tetragonal La2Pt2O5 (P4_2/m) by r2SCAN meta-GGA -> ΔHf -2.38 eV per atom
rhombohedral Ni3S2 (R32) by r2SCAN meta-GGA -> ΔHf -0.43 eV per atom [experimental value: formation enthalpy -203 kJ/mol (trigonal, 298 K)]
triclinic CaCO3 (P-1) by r2SCAN meta-GGA -> ΔHf -2.43 eV per atom [experimental value: CaCO3 (marble (calcite), R-3c): formation enthalpy -1207 kJ/mol (298 K)]
Sm3FeO6 (Cmc21) by r²SCAN+U -> ΔHf -3.32 eV per atom
LaScGeO5 (C2/c) by r2SCAN meta-GGA -> ΔHf -3.13 eV per atom
tetragonal GeTe2 (I-42d) by r²SCAN+rVV10 -> ΔHf -0.02 eV per atom
tetragonal La2ReO5 (I4/m) by r2SCAN meta-GGA -> ΔHf -3.07 eV per atom
trigonal BiGaSeO6 (P-31c) by r2SCAN meta-GGA -> ΔHf -1.23 eV per atom
cubic BaZn (Pm-3m) by r2SCAN meta-GGA -> ΔHf -0.16 eV per atom
triclinic Fe3(SO4)2(OH)5·2H2O (P1) by r²SCAN+U+rVV10 -> ΔHf -1.39 eV per atom
Ag2GaBSe4 (I-4) by r2SCAN meta-GGA -> ΔHf -0.33 eV per atom
tetragonal Sr2CuO4 (I4/mmm) by r2SCAN meta-GGA -> ΔHf -2.02 eV per atom